DFT results

## CsO3 (P21)
r2SCAN results
mean distance from the Cs site to its 10 nearest neighbours: 3.222 Å